DFT results

Crystal & System & Method & Remark & Free-surface segregation energy from a substitutional site in bulk Al3Sc (negative if bound) (solute on the Ti fracture surface) [eV] \\
\hline
Mn substituting for Sc at the coincidence interface of Al3Sc(111) with Ti(0001) & one solute atom per 0.87 nm², matched at 1:4 surface cells, rotated by 0°, Ti strained by -1.6% and -1.6% & r²SCAN & not checked against measurements; an idealized interface, with no sites tried inside the Ti; the conductor would break within itself first & 1.19 \\